r2SCAN+rVV10 gives a free-standing HfO₂ slab (parent phase: polar orthorhombic Pca21, orientation: (101), cation layers: 8) (polar axis c, with 3 H2O taken up on each face and 1 × (H⁺ taken off on the positive face and H⁺ added on the negative face) per 36 Å² cell) (remark: not checked against measurements) an effective coordination number in cation layer 1, counted from the positively polarized surface of 6.2, an effective coordination number in cation layer 2, counted from the positively polarized surface of 7.2, an effective coordination number in cation layer 3, counted from the positively polarized surface of 6.8, an effective coordination number in cation layer 4, counted from the positively polarized surface of 6.8, an effective coordination number in cation layer 5, counted from the positively polarized surface of 6.8 and an effective coordination number in cation layer 6, counted from the positively polarized surface of 6.8.
r2SCAN+rVV10 gives a free-standing Hf₀.₅Zr₀.₅O₂ slab (parent phase: polar orthorhombic Pca21, orientation: (110), cation layers: 12) (polar axis c, Hf and Zr in alternate planes, bare) (remark: not checked against measurements) an effective coordination number in cation layer 1 from the surface, averaged over both faces of 5.3, an effective coordination number in cation layer 2 from the surface, averaged over both faces of 6.6, an effective coordination number in cation layer 3 from the surface, averaged over both faces of 6.9, an effective coordination number in cation layer 4 from the surface, averaged over both faces of 6.8, an effective coordination number in cation layer 5 from the surface, averaged over both faces of 6.8 and an effective coordination number in cation layer 6 from the surface, averaged over both faces of 6.8.
r2SCAN+rVV10 predicts that an isolated slab with 5 metal-atom layers built from bulk P42/nmc ZrO₂ in the (101) orientation (indexed on a 3.6 × 3.6 × 5.2 Å cell, with 1 × (O replaced by 2 F) on each face per 45 Å² cell) (remark: not checked against measurements) has an effective coordination number in cation layer 1 from the surface, averaged over both faces of 5.7, an effective coordination number in cation layer 2 from the surface, averaged over both faces of 6.7 and an effective coordination number in cation layer 3 from the surface, averaged over both faces of 6.7.